{"formula": "intermediate in the aqueous cleavage of the Si-H bond of Si(SiH3)3-H (a cluster model of silicon) by HF2⁻", "case": "no further explicit waters, etchant at 1 mol/L, associative path; at this point: adduct", "xc": "ωB97M-V/SMD//B3LYP-D4", "Si-H Wiberg bond order (bond to the leaving group)": 0.48, "intrinsic atomic orbital charge on the central Si [e]": 0.41, "intrinsic atomic orbital charge on the leaving H [e]": -0.32, "Si-F Wiberg bond order (new bond)": 0.38}